Calculated properties

Ni2CoGeSi2 (Pm, #6) (under biaxial strain of +3% in the (001) plane, other dimensions fixed) was studied in PBEsol, where its average distance from each atom to its closest neighbor equals 2.376 Å, its shortest bond length from Ge to its first coordination sphere equals 2.408 Å and its longest Ge–neighbour distance in the first coordination sphere equals 2.772 Å.
Within PBE, Sc7InN8 (scandium indium nitride) (P2/m, #10) (under biaxial strain of +3% in the (001) plane, other dimensions fixed) is found to have an average distance from each atom to its closest neighbor of 2.293 Å, a shortest bond length from N to its first coordination sphere of 2.251 Å and a longest N–neighbour distance in the first coordination sphere of 2.398 Å.
A two-dimensional (2D) nanosheet of ZrHfSeS3O2 (-2% equibiaxial in-plane strain) was studied in PBE, where its average distance from each atom to its closest neighbor equals 2.117 Å, its distance between the outermost atomic planes equals 6.364 Å, its shortest bond length from Se to its first coordination sphere equals 1.921 Å and its longest Se–neighbour distance in the first coordination sphere equals 1.921 Å.
Within PBEsol, NaNiSe2 (sodium nickel selenide) (C2/c, #15) (under biaxial strain of +2% in the (001) plane, other dimensions fixed) is found to have an average distance from each atom to its closest neighbor of 2.495 Å, a shortest bond length from Ni to its first coordination sphere of 2.283 Å and a longest Ni–neighbour distance in the first coordination sphere of 2.323 Å.
Within r²SCAN, Ba3ZrTi2O9 (barium zirconium titanium oxide) (P4mm, #99) (uniaxial ε_[001] = +1%, ε_⊥ = 0) is found to have an average distance from each atom to its closest neighbor of 2.158 Å, a shortest bond length from O to its first coordination sphere of 1.864 Å and a longest O–neighbour distance in the first coordination sphere of 2.123 Å.
Within PBE, a two-dimensional (2D) nanosheet of TaWS4 (tantalum tungsten sulfide) (at the lattice parameters of TaWSe4) is found to have an average distance from each atom to its closest neighbor of 2.465 Å, a distance between the outermost atomic planes of 3.052 Å and an average distance from the S site to its 3 nearest neighbors of 2.481 Å.
Within PBEsol, a two-dimensional (2D) nanosheet of bismuth sulfobromide (+0.75% equibiaxial in-plane strain) is found to have an average distance from each atom to its closest neighbor of 2.826 Å, a distance between the outermost atomic planes of 6.400 Å, a shortest bond length from Bi to its first coordination sphere of 2.791 Å and a longest Bi–neighbour distance in the first coordination sphere of 2.896 Å.
cupric oxide (P42/mmc, #131) (under biaxial strain of +1.5% in the (001) plane, other dimensions fixed) was studied in PBE, where its average distance from each atom to its closest neighbor equals 1.977 Å, its shortest bond length from Cu to its first coordination sphere equals 1.977 Å and its longest Cu–neighbour distance in the first coordination sphere equals 1.977 Å.
NaMnH3 (sodium manganese hydride) (Pm-3m, #221) (under biaxial strain of +1.5% in the (111) plane, other dimensions fixed) was studied in PBEsol (remark: not the ground state), where its average distance from each atom to its closest neighbor equals 2.017 Å, its shortest bond length from H to its first coordination sphere equals 1.865 Å and its longest H–neighbour distance in the first coordination sphere equals 1.865 Å.
magnesium pyroarsenate (C2/m, #12) (at the lattice parameters of Cd2As2O7) was studied in PBE, where its average distance from each atom to its closest neighbor equals 1.827 Å and its average distance from the Mg site to its 6 nearest neighbors equals 2.301 Å.
A sheet of WTe2 (+0.75% biaxial strain in its plane) was studied in PBEsol, where its average distance from each atom to its closest neighbor equals 2.731 Å, its distance between the outermost atomic planes equals 4.139 Å, its shortest bond length from W to its first coordination sphere equals 2.692 Å and its longest W–neighbour distance in the first coordination sphere equals 2.839 Å.
Within PBE, GeSi4C5 (I-4m2, #119) (under biaxial strain of +2.4% in the (001) plane, other dimensions fixed) is found to have an average distance from each atom to its closest neighbor of 1.938 Å, a shortest bond length from Ge to its first coordination sphere of 2.000 Å and a longest Ge–neighbour distance in the first coordination sphere of 2.000 Å.
A two-dimensional (2D) nanosheet of ReW2S3Se3 was studied in PBE, where its average distance from each atom to its closest neighbor equals 2.445 Å, its distance between the outermost atomic planes equals 3.476 Å, its cell parameter a equals 3.302 Å, its b-axis length equals 16.75 Å and its average distance from the Re site to its 6 nearest neighbors equals 2.467 Å.
TiSi2GeO8 (P-1, #2) (at the lattice parameters of SnSi2GeO8) was studied in r²SCAN, where its average distance from each atom to its closest neighbor equals 1.817 Å and its average distance from the Ti site to its 6 nearest neighbors equals 1.966 Å.
Within PBE, GaAlP2 (gallium aluminum phosphide) (P-4m2, #115) (at the lattice parameters of GaAlAs2) is found to have an average distance from each atom to its closest neighbor of 2.483 Å and an average distance from the P site to its 4 nearest neighbors of 2.486 Å.
Within PBE, HfVN2 (hafnium vanadium nitride) (P-6m2, #187) (at the lattice parameters of HfTaN2) is found to have an average distance from each atom to its closest neighbor of 2.216 Å and an average distance from the V site to its 6 nearest neighbors of 2.188 Å.
Zr2NbV2Re intermetallic (C2/m, #12) (under biaxial strain of +3% in the (010) plane, other dimensions fixed) was studied in PBEsol, where its average distance from each atom to its closest neighbor equals 2.809 Å, its shortest bond length from Re to its first coordination sphere equals 2.658 Å and its longest Re–neighbour distance in the first coordination sphere equals 2.706 Å.
Within PBEsol, CdZn5O6 (cadmium zinc oxide) (P3m1, #156) (at the lattice parameters of MgZn5O6) is found to have an average distance from each atom to its closest neighbor of 1.950 Å and an average distance from the Cd site to its 4 nearest neighbors of 2.119 Å.
WCu2S2Se2 (Fmm2, #42) (uniaxial ε_[010] = +1.6%, ε_⊥ = 0) was studied in PBE+D3(BJ), where its average distance from each atom to its closest neighbor equals 2.299 Å, its shortest bond length from Se to its first coordination sphere equals 2.374 Å and its longest Se–neighbour distance in the first coordination sphere equals 2.446 Å.
Within PBE, TaSiC2 (P63mc, #186) (uniaxial ε_[1-100] = +4.5%, ε_⊥ = 0) is found to have an average distance from each atom to its closest neighbor of 1.991 Å, a shortest bond length from Si to its first coordination sphere of 1.963 Å and a longest Si–neighbour distance in the first coordination sphere of 2.015 Å.
hexagonal lanthanum oxide (P-3m1, #164) (+6.75% [1-100]/[11-20] shear strain) was studied in PBEsol, where its average distance from each atom to its closest neighbor equals 2.399 Å, its shortest bond length from O to its first coordination sphere equals 2.347 Å and its longest O–neighbour distance in the first coordination sphere equals 2.792 Å.
Within PBE+D3(BJ), GaInSe2Te (R3m, #160) (at the lattice parameters of BiGaSe2Te) is found to have an average distance from each atom to its closest neighbor of 2.761 Å and an average distance from the In site to its 6 nearest neighbors of 2.890 Å.
CsRbSn2Br6 (cesium rubidium tin bromide) (P4/mmm, #123) (under biaxial strain of +3% in the (100) plane, other dimensions fixed) was studied in r²SCAN, where its average distance from each atom to its closest neighbor equals 3.178 Å, its shortest bond length from Br to its first coordination sphere equals 2.915 Å and its longest Br–neighbour distance in the first coordination sphere equals 3.076 Å.
FeCo2NiB4 (iron cobalt nickel boride) (Pm, #6) (under biaxial strain of -4.5% in the (100) plane, other dimensions fixed) was studied in PBE, where its average distance from each atom to its closest neighbor equals 1.907 Å, its shortest bond length from Ni to its first coordination sphere equals 2.064 Å and its longest Ni–neighbour distance in the first coordination sphere equals 2.097 Å.
Within PBE+D3(BJ), TaPtAs2Cl2 (Pm) (on the lattice of TaPtAs2Br2) is found to have an average distance from each atom to its closest neighbor of 2.510 Å and a first-shell ⟨d⟩ at the Cl site of 2.605 Å.
Al2InPAs2 (Imm2, #44) (at the lattice parameters of GaAl2PAs2) was studied in PBE, where its average distance from each atom to its closest neighbor equals 2.389 Å and its average distance from the In site to its 4 nearest neighbors equals 2.558 Å.
Within PBE+D3(BJ), hafnium disulfide (P-3m1, #164) (at the lattice parameters of HfSe2) is found to have an average distance from each atom to its closest neighbor of 2.570 Å and an average distance from the S site to its 3 nearest neighbors of 2.570 Å.
Within PBE+D3(BJ), SbVS4 (P63/mmc, #194) (at the lattice parameters of SbVSe4) is found to have an average distance from each atom to its closest neighbor of 2.551 Å and an average distance from the S site to its 3 nearest neighbors of 2.551 Å.
Within LDA, a two-dimensional (2D) nanosheet of molybdenum ditelluride (+1% equibiaxial in-plane strain) is found to have an average distance from each atom to its closest neighbor of 2.687 Å, a distance between the outermost atomic planes of 3.557 Å, a shortest bond length from Te to its first coordination sphere of 2.687 Å and a longest Te–neighbour distance in the first coordination sphere of 2.687 Å.
Within PBE, Mn2CoGaN (manganese cobalt gallium nitride) (P4/mmm, #123) (+4.5% [100]/[001] shear strain) is found to have an average distance from each atom to its closest neighbor of 2.029 Å, a shortest bond length from Ga to its first coordination sphere of 2.614 Å and a longest Ga–neighbour distance in the first coordination sphere of 2.734 Å.
Al3Ga2BAs6 (P3m1, #156) (+1.5% [11-20]/[1-100] shear strain) was studied in PBE, where its average distance from each atom to its closest neighbor equals 2.384 Å, its shortest bond length from Al to its first coordination sphere equals 2.443 Å and its longest Al–neighbour distance in the first coordination sphere equals 2.503 Å.
Al5As4Sb (R3m) (+1.6% uniaxial strain along [0001], other dimensions held) was studied in PBEsol, where its average distance from each atom to its closest neighbor equals 2.498 Å, its shortest bond length from As to its first coordination sphere equals 2.482 Å and its longest As–neighbour distance in the first coordination sphere equals 2.496 Å.